Calculated properties

the reaction NH2N* → NHN* + H* on Rh(100)
functional: optB88-vdW//rev-vdW-DF2
remark: not checked against measurements
surface reaction energy ΔE, each adsorbate in its own cell: -0.62 eV